Task: estimate the LAK on r²SCAN geometries result for a Ga atom (bonded to 4 O; 3.02 Å from the defect) at an O vacancy holding one H (charge -1; as H on metal; the missing O was bonded to 1 Ga and 2 Zn; nearest metals Zn at 1.9 Å, Ga at 2.0 Å, Zn at 2.1 Å, Ga at 2.6 Å and Zn at 2.9 Å) in glassy InGaZnO4 (remark: such values missed their lab check; a learned potential made the glass; metals trap two of the electrons, and in HSE06 such forms are almost never as stable as charge +1; includes a lasting rearrangement of the glass).
Answer: quadrupole coupling C_Q of ⁷¹Ga -17.0 MHz